MoNbN₂ (R3̄m, No. 166) by GGA-PBEsol => volume 10.2 Å^3/atom
TaPt6Pb (Cmmm), Cmmm order by PET-OMat-S (machine-learned potential) => formation energy -0.35 eV per atom
Pd₃Co (Cmmm, No. 65) by LDA => volume 13.3 Å^3/atom
LaB4C4 (P-6m2), -1.2% biaxial strain in the (0001) plane by HSE => density of states N(E) averaged over approximately EF ± 0.2 eV 0.300 states/eV per atom
CuPt₂Zr (I4/mmm, No. 139) by RPA@r²SCAN => formation energy -0.87 eV per atom
ordered CaLaSb₀.₇₅As₀.₂₅ (Amm2, No. 38) by MACE-MPA-0 (machine-learned potential) => volume 30.8 Å^3/atom
manganese dichloride (Cmc2₁, No. 36) by rVV10 => maximum local spin moment 4.460 μB
hafnium monocarbide (Fm3̄m, No. 225), lattice fixed to that of TiC by SCAN => density of states N(E) averaged over approximately EF ± 0.2 eV 0.115 states/eV per atom